Simulation summary

With GGA-PBEsol, we obtain for SrTaIr2Al(100) surface in No. 119 (thickness t = 4.2 Å) an electronic DOS in a window of about ±0.2 eV centered on the Fermi energy of 0.790 states/eV per atom.

Calculations on a neutral Pt vacancy (next to 4 Mg and 8 Pt) in MgPt6Sn in P4/mmm (32-atom cell, from the pure elements) with GGA-PBEsol yield a formation enthalpy of 2.2 eV.

With optB88-vdW, we obtain for Ag2ClF2(001) surface in No. 70 (thickness t = 9.5 Å) a surface energy γ of 0.4 J/m².

With GGA-PBEsol, we obtain for a sheet of CoPtSe4 in P2/m (1 layer) an electron work function of 5.4 eV.

With SCAN+rVV10, we obtain for the (001) surface of W4MoSi10 in C2/m (14.8 Å film) an electron work function of 5.2 eV.

Calculations on Ga_Ge (site 1 of 4) in Ge4C in No. 2 (site fraction 1/24) with HSEsol yield an electronic DOS in a window of about ±0.4 eV centered on the Fermi energy of 0.082 states/eV per atom.

Calculations on Hf_Rh^× in Hf3Rh2CuGaAl2 in No. 8 (27 atoms/cell) with r²SCAN yield an electronic DOS in a window of about ±0.4 eV centered on the Fermi energy of 0.442 states/eV per atom.

With GGA-PBEsol, we obtain for Cr substituting for Pb (6-fold site) in Pb3O4 in P42/mbc (1 in 12) a substitution energy of -2.4 eV.